Compound; Space group; Case; Theory; Result; lab value
orthorhombic Sr₈YNi; Cmcm, no. 63; -; r²SCAN; total magnetic moment per atom 0.03 Bohr magnetons per atom; -
orthorhombic Zn₂TeCl₂; P2₁2₁2₁, no. 19; -; HSE; theoretical energy band gap 3.65 eV; -
Hf2TiNbGe2; P42/mmc; -; r²SCAN; formation energy per atom -0.73 eV atom⁻¹; -
tetragonal KMnWF₆; P4mm, no. 99; -; r²SCAN+U; formation energy per atom -2.77 eV atom⁻¹; -
monoclinic MnTiF₈; C2/m, no. 12; -; r²SCAN+U; volume per atom 12.4 Å3/atom; -
cubic LiMgNiH₆; F4̄3m, no. 216; -; r²SCAN; total magnetic moment per atom 0.00 Bohr magnetons per atom; -
tetragonal AgAuS; I4₁/amd, no. 141; -; HSE; theoretical energy band gap 2.70 eV; -
GaHfTaO6; P312; -; r²SCAN; r2SCAN high-frequency relative permittivity 4.64; -
cubic Hf₂MnIr; Fm3̄m, no. 225; -; r²SCAN; "ρ_calc 15.23 g/cc; crystal binding energy relative to isolated atoms 6.38 eV atom⁻¹; electronic density of states at the Fermi level N(EF) 0.14 per eV per atom"; -
rhombohedral ZrCl; R3̄m, no. 166; compare: elements; BEEF-vdW; "BEEF-vdW formation energy -1.369 eV atom⁻¹; formation energy uncertainty from the BEEF-vdW ensemble 0.127 eV atom⁻¹"; formation enthalpy -63 kcal/mol (single crystal, 298.15 K)
beta-SrNH; -; start: HSE06; derived from G0W0 from HSE06; G0W0 correction to the HSE06 band gap 0.96 eV; -
Mn5GeO8; Imm2; -; r²SCAN; volume per atom 11.1 Å3/atom; -
trigonal Pb₂CdF₆; P31c, no. 159; -; r²SCAN; "ρ_calc 7.90 g/cc; signed distance to the hull of all other phases (positive above) 28 meV/atom; crystal binding energy relative to isolated atoms 3.84 eV atom⁻¹"; -
cubic spinel ZnIn₂S₄; -; -; GW (G0W0 from r²SCAN); theoretical energy band gap 2.66 eV; band gap 2.4 eV (spinel, 80 K, photoluminescence and resonant Raman)
tetragonal ZnGa₄TcTe₈; P4̄, no. 81; double counting: following, kelvin: 600; PBEsol+DMFT at 600 K; proportion of states on the magnetic ions at that gap's poorer edge 33 %; -
Hf₂InC MAX phase; -; wavelength: 633, thickness: 10; r²SCAN; "smallest eigenvalue of the plasma frequency tensor 2.05 eV; optical reflectance for 633 nm light 50 %; −ε1/ε2 at 633 nm 0.00; CIE L* 75; a* (redness/greenness) 0.00; b* 0.00"; -